DFT results

Crystal; Symmetry; Functional; Remark; Mixing energy relative to GaAlAs2 and GaAlP2 in the Pmn21 structure [meV per atom]
GaAlAsP; No. 6; SCAN; doubtful: it includes the strain energy of another functional's geometry; 7.008